Calculated properties

compound & space group & system & method & remark & result \\
\hline
elementary step CH$_{3}$CH(CH$_{3}$)OH* → CH$_{3}$CH(CH$_{3}$)O* + H* on CH$_{3}$-covered Ru(0001) with 5.9 preadsorbed CH$_{3}$ per nm² & - & in-plane cell area 1.02 nm² & harmonic transition-state theory on optB88-vdW//rev-vdW-DF2 & the same calculation in rev-vdW-DF2 missed its lab check on clean surfaces' barriers; any barrier to entering the layer is left out; may be too fast, as any rise to the separated fragments isn't counted & log10 γ (reaction probability per gas-phase collision with the surface, no blocking by the layer, 300 °C) -0.9 \\
transition state of the gas-phase abstraction Ni(dmap)2 + CH3 → Ni(CH3N(CH2)CH2CH(CH3)O)(dmap) + CH4 & - & doublet path; dmap: 1-dimethylamino-2-propoxide & ωB97X-D3(BJ) & spin-contaminated & breaking carbon–hydrogen bond distance 1.31 angstrom; MBO(C–H) for the breaking bond 0.54; C-H distance (forming bond) 1.40 angstrom; Mayer bond order (MBO) of the C–H bond being formed 0.52 \\
regular O atom near the interface of amorphous SiO2 on rutile SnO2(101) & - & 5.8 Å into the amorphous SiO2 from interface 1, total charge +1, reaction: O-H → H on another O, sought towards the channel's middle & DFT (r2SCAN) & one path at one site in one model; not checked against measurements & E$_{a}$,fwd 0.55 eV; reverse reaction barrier 1.05 eV; E$_{FS}$ − E$_{IS}$ -0.50 eV \\
amorphous InGaO_x (In/Ga = 1/1) & - & O atom (bonded to 4 In; 3.97 Å from the defect) at interstitial H (charge -1; as H on metal; nearest metals In at 1.8 Å, Ga at 2.9 Å, Ga at 3.0 Å, Ga at 3.2 Å and Ga at 3.3 Å) & LAK on r2SCAN geometries & such values missed their lab check; a learned potential made the glass; usually not the lowest form at this charge & ¹⁷O C_Q -0.38 MHz \\
HfZrO4 & Pc & Ti on Hf's site next to Y on Hf's site, polar orthorhombic phase, Hf and Zr in alternate (001) planes, charge 0, spin 1/2, about C1 symmetry, nucleus: Zr with 7 O at 2.03 to 2.29 Å, 2.27 Å from the atom with the most spin & r2SCAN on HSE06 geometries & a lower, rearranged state exists & net spin within the atom's Voronoi cell -0.006 electrons \\
Al_W+V_S defect complex in free-standing 2H-WS$_{2}$ single layer & - & - & rev-vdW-DF2 & not checked against measurements & formation energy when neutral (from fcc Al, bcc W and α-S) 4.86 eV \\
a Si dangling bond (backed by three O) near the interface of SiO2 on Si(001) (model 4) & - & 3.3 Å into the amorphous SiO2 from interface 1, total charge 0, reaction: Si• + HF → Si-F + H & r2SCAN+rVV10 + transition-state theory with a kT/h prefactor & one path at one site in one model; the released atom ends up bonded, not free; the reactants have a lower arrangement; not checked against measurements & log10 of the ZPE-corrected forward rate constant in s⁻¹ at 125 °C 6.6; log10 of the ZPE-corrected forward rate constant in s⁻¹ at 400 °C 9.4 \\
h-La$_{2}$O$_{3}$(0001), bare & - & etch step *LaBr2 + HBr(g) → *LaBr2-Br + H (on 1 O), where Br is shared with La (HBr splitting its H-Br bond; once the site has reacted with 2 HBr), simulation cell of 1.20 nm² & HSE06-D3(BJ)//r2SCAN+rVV10 & - & calculated E$_{g}$ of the thin slab before reaction, surface states included 5.03 eV; E$_{HOMO}$ (slab, before reaction, vs. vacuum) -7.08 eV; slab LUMO energy vs. vacuum before the reaction step -2.05 eV; calculated E$_{gap}$ (thin slab, incl. surface states, products adsorbed) 5.06 eV \\
Mo(cyclo[CCHCHCHCHCH])(C$_{6}$H$_{6}$)* dissociation on Si-terminated Mo$_{5}$Si$_{3}$(110) (forming Mo(C$_{6}$H$_{6}$)* + cyclo[CCHCHCHCHCH]*) & - & - & optB88-vdW//rev-vdW-DF2 & the same calculation in rev-vdW-DF2 missed its lab check & reaction barrier measured from the adsorbed reactant 0.74 eV \\
amorphous In-Zn oxide (In:Zn = 1:3) & - & O atom (bonded to 2 In and 2 Zn; 2.91 Å from the defect) at an O vacancy holding one H (charge +1; as H on metal; the missing O was bonded to 1 In and 3 Zn; nearest metals Zn at 1.7 Å, Zn at 2.2 Å, In at 2.2 Å, Zn at 2.5 Å and Zn at 3.2 Å) & HSE06 on r2SCAN geometries & such values missed their lab check; a learned potential made the glass & ¹⁷O C_Q 2.46 MHz \\
substitutional Zn on an Hf site near the amorphous HfO$_{2}$/amorphous In$_{3}$GaZn$_{2}$O$_{8}$ interface & - & a-HfO$_{2}$ side, 0.9 Å from interface 2, site with 8 O nearest neighbors & hybrid DFT (HSE06) & one site in one model; a metastable level; this method missed its lab check & (-1/-2) charge transition level above the VBM of amorphous In$_{3}$GaZn$_{2}$O$_{8}$ 1.34 eV; thermodynamic transition level (-1/-2), energy below the conduction band minimum of amorphous In$_{3}$GaZn$_{2}$O$_{8}$ 0.92 eV; (-1/-2) charge transition level above the VBM of amorphous HfO$_{2}$ 1.30 eV; thermodynamic transition level (-1/-2), energy below the conduction band minimum of amorphous HfO$_{2}$ 4.26 eV \\
a shorted capacitor of polar (Pca21) Hf0.5Zr0.5O2 (001) between Mo(110) electrodes & - & 8 cation planes thick, ordered alloy, bcc Mo strained to fit the film, abrupt single-domain model, polarization counted from cubic fluorite, with 1/2 O added and 1/2 H added for each outermost cation at its top interface & RPBE on r2SCAN+rVV10 geometries & not checked against measurements; such voltages were far off in lab checks, mostly with the wrong sign & (φ$_{n}$^top − φ$_{n}$^bottom)/e at zero displacement field 0.10 V \\